Calculated properties

According to r2SCAN+rVV10, the reaction Ru(tmm)(CO)3 → Ru(tmm)(CO)2* + CO (Ru(tmm)(CO)3 = tricarbonyl(trimethylenemethane)ruthenium) at a full inhibitor layer of methanesulfonic acid (bound by MeSO3H + NH2* → CH3SO3* + NH3; 3.4 per nm²), less one molecule per cell, on amorphous Si3N4 film surface with NH2 and NH site densities of 4.3 and 4.3 nm⁻², respectively (slab cell with a surface area of 1.16 nm²) (remark: an unconfirmed saddle; one patch of a glass that a learned potential made; the slab has a lower form) has a d(Ru–N) of the reacting pair at the TS of 3.11 Å and a d(Ru–C) of the reacting pair at the TS of 2.84 Å.